DFT results

| Crystal | Symmetry | Theory | Result |
|---|---|---|---|
| triclinic SrYMnS4 | P-1, no. 2 | r²SCAN | nearest-neighbour bond length d(Mn–S) 2.33 Å; nearest-neighbour bond length d(Y–S) 2.72 Å; nearest-neighbour bond length d(Sr–S) 2.91 Å |
| orthorhombic RhSb2 | Pnnm, no. 58 | r²SCAN | nearest-neighbour bond length d(Rh–Sb) 2.64 Å |
| hexagonal La3Sc2Sn3 | P63/mcm, no. 193 | r²SCAN | nearest-neighbour bond length d(La–Sn) 3.20 Å; distance between nearest scandium atoms 3.25 Å |
| trigonal SrSn(SO4)2 | P-3, no. 147 | r²SCAN | nearest-neighbour bond length d(S–O) 1.47 Å; nearest-neighbour bond length d(Sn–O) 2.47 Å; nearest-neighbour bond length d(Sr–O) 2.66 Å |